When a (010)-oriented surface of BGaAlP3 [Imm2] (3.6 Å thick film) is calculated with revPBE+D3(BJ), the ionization potential is 5.19 eV.
When a (100)-oriented surface of Pb3STe2 [I4/mmm] (4.5 Å thick film) is calculated with r²SCANh, the ionization potential is 5.09 eV.
We ran GGA-PBEsol on a (11-20)-oriented surface of Zn3SSeTe [P3m1] (6.1 Å thick film) and found that its ionization potential is 5.65 eV.
We ran PBE+D3(BJ) on an isolated sheet of tetradymite-type Sb2SeTe2 (layer count 3) and found that its ionization potential is 4.64 eV.
We ran HSE on the (100) surface of YTaO4 [I-4m2] (8.0 Å film) and found that its ionization potential is 7.64 eV.
When an isolated sheet of Hf2ZrSe6 [C2/m] (1 layer thick) is calculated with HSE06@PBE, the ionization potential is 5.91 eV.
We ran HSE06@PBE on a (11-20)-oriented surface of Al2AsP [P3m1] (5.9 Å thick film) and found that its ionization potential is 6.00 eV.
When an isolated sheet of MgCd3I8 is calculated with GGA-PBE, the ionization potential is 6.41 eV.
When a (11-20)-oriented surface of Mg2PCl [P-6m2] (6.7 Å thick film) is calculated with GGA-PBEsol, the ionization potential is 4.92 eV.
We ran HSE on an isolated sheet of 6H-cadmium(II) iodide [P3m1] (layer count 3) and found that its ionization potential is 6.92 eV.
When a (11-20)-oriented surface of Li4AgCuSb2 [R3m] (6.9 Å thick film) is calculated with vdW-DF-C09, the ionization potential is 3.58 eV.
We ran HSE on a sheet of BaZrPCl (remark: doubtful) and found that its ionization potential is 3.86 eV.